First-principles data

Calculations on γ-Y2Si2O7 with r2SCAN meta-GGA yield a density of 4.05 g/cm3, a decomposition energy (negative if stable) of -22 meV atom⁻¹ and a cohesive energy of the solid of 6.89 eV per atom. Experimentally, it has a density of 4.04 g/cm³ (γ, theoretical (X-ray) density).